DFT results

* Sc4CS2 (space group R-3m): r2SCAN+rVV10 largest local moment 0.33 μB, μ_0M 0.13 T, spin polarization ratio at the Fermi energy (absolute value) 20 %, energy change from FM to the most stable non-FM ordering 7 meV per magnetic atom
* Mn10Pb3Sn3 (space group P-62m): r2SCAN meta-GGA largest local moment 4.13 μB, μ_0M 1.45 T, spin polarization ratio at the Fermi energy (absolute value) 26 %, energy change from FM to the most stable non-FM ordering 5 meV per magnetic atom
* FeTa2S6 (space group P-31m): r2SCAN meta-GGA (remark: the magnetic order is undecided) largest local moment 3.53 μB, μ_0M 0.00 T, spin polarization ratio at the Fermi energy (absolute value) 0.00 %, energy change from FM to the most stable non-FM ordering -1 meV per magnetic atom
* antiperovskite Ti3TlN: r2SCAN meta-GGA largest local moment 0.48 μB, μ_0M 0.00 T, spin polarization ratio at the Fermi energy (absolute value) 0.00 %, energy change from FM to the most stable non-FM ordering -14 meV per magnetic atom
* CrZr7O16 (space group P1): r2SCAN meta-GGA (remark: the magnetic order is undecided) largest local moment 1.64 μB, μ_0M 0.08 T, energy change from FM to the most stable non-FM ordering 0.0 meV per magnetic atom
* LuThNi10 (space group Pmmm): r2SCAN meta-GGA largest local moment 0.51 μB, μ_0M 0.24 T, spin polarization ratio at the Fermi energy (absolute value) 45 %, energy change from FM to the most stable non-FM ordering 22 meV per magnetic atom
* Y6Fe2In (space group Immm): r2SCAN meta-GGA (remark: the magnetic order is undecided) largest local moment 2.47 μB, μ_0M 0.10 T, spin polarization ratio at the Fermi energy (absolute value) 21 %, energy change from FM to the most stable non-FM ordering 3 meV per magnetic atom
* UAlGe2 (space group P4/mmm): r2SCAN meta-GGA largest local moment 1.88 μB, μ_0M 0.00 T, spin polarization ratio at the Fermi energy (absolute value) 0.00 %, energy change from FM to the most stable non-FM ordering -85 meV per magnetic atom